Computed values

According to RPA on RPBE's orbitals, for r2SCAN's lowest face, Li$_{2}$PtAl [F$\bar{4}$3m, #216] has a surface energy in the random phase approximation of 0.95 J/m².
According to RPA on RPBE's orbitals, for r2SCAN+rVV10's lowest face, rock-salt SnTe has a surface energy in the random phase approximation of 0.35 J/m².
At the RPA on RPBE's orbitals, for r2SCAN's lowest face level, NiGaSb [F$\bar{4}$3m, #216] shows a surface energy in the random phase approximation of 0.85 J/m².
At the RPA on RPBE's orbitals, for r2SCAN's lowest face level, LiTaIr2 [Fm-3m] shows a surface energy in the random phase approximation of 3.02 J/m².
At the RPA on RPBE's orbitals, for r2SCAN's lowest face level, Rh$_{2}$TiAl [I4/mmm, #139] shows a surface energy in the random phase approximation of 2.19 J/m².
According to RPA on RPBE's orbitals, for r2SCAN's lowest face, Mg$_{3}$Ni$_{3}$Al$_{2}$ [P4/mmm, #123] has a surface energy in the random phase approximation of 0.87 J/m².
At the RPA on RPBE's orbitals, for r2SCAN+rVV10's lowest face level, CePa$_{3}$C$_{4}$ [P4/mmm, #123] shows a surface energy in the random phase approximation of 1.49 J/m².
According to RPA on RPBE's orbitals, for r2SCAN's lowest face, Ruddlesden-Popper Sr$_{2}$ZrO$_{4}$ [I4/mmm, #139] has a surface energy in the random phase approximation of 0.97 J/m².
At the RPA on RPBE's orbitals, for r2SCAN's lowest face level, LaY$_{2}$Pt$_{9}$ [R$\bar{3}$m, #166] shows a surface energy in the random phase approximation of 1.93 J/m².
At the RPA on RPBE's orbitals, for r2SCAN+rVV10's lowest face level, MgTaN$_{2}$ [I4$_{1}$/amd, #141] shows a surface energy in the random phase approximation of 1.43 J/m².
According to RPA on RPBE's orbitals, for r2SCAN's lowest face, HfZr$_{3}$N$_{4}$ [Pm$\bar{3}$m, #221] has a surface energy in the random phase approximation of 1.93 J/m².
According to RPA on RPBE's orbitals, for r2SCAN's lowest face, MgZrN$_{2}$ [R$\bar{3}$m, #166] has a surface energy in the random phase approximation of 1.39 J/m².